Calculated properties

compound	space group	case	functional	remark	net magnetic moment μ [μB/atom]	experiment
C10H24N2NiO6	C2, monoclinic	4 GPa	optB86b-vdW+U	-	0.05	-
hcp Co	P63/mmc	-	WC	-	1.55	saturation moment per atom 1.72 μB (extrapolated to 0 K)
V5S8 (pentavanadium octasulfide)	C2/m, monoclinic	+1.5% equibiaxial strain in (100), other strain components zero	HSE06	-	0.69	-
Ni	Fm-3m	+0.5% biaxial strain in the (110) plane	r²SCAN	-	0.69	unstrained Ni (fcc, Fm-3m): saturation moment per atom 0.606 μB (0 K)
C4H12Br4FeP	F-43m, cubic	ε_biax = +1% in the (001) plane	LDA	-	0.23	-
Ta2Re2STe7	P3m1	on the lattice of V2Re2STe7	r²SCAN	-	0.24	-
GaCoSc2	P4/mmm, tetragonal	-	r2SCAN+SOC	-	0.20	-
FePrSiGe	Amm2, orthorhombic	-3% [001] uniaxial strain, lateral dimensions fixed	GGA-PBEsol	-	0.46	-
Co5Cu	Cmmm, orthorhombic	+2.25% equibiaxial strain in (100), other strain components zero	HSE03	-	1.62	-
Al2CoIr2FeMn2	P-4m2, tetragonal	-	GGA-PBEsol	-	0.88	-
Au3Ni4Co	Cmmm, orthorhombic	-	HSE06	doubtful: the cell isn't fully relaxed	0.75	-
NiPb2O3F	P4/nmm, tetragonal	-	r2SCAN+rVV10	-	0.15	-